When the (100) face of CaZn$_2$Al$_2$ (space group #139) (4.1 Å slab) is calculated with HSE06 (remark: doubtful: it includes the strain energy of another functional's geometry), the surface energy σ is 1.07 J/m^2.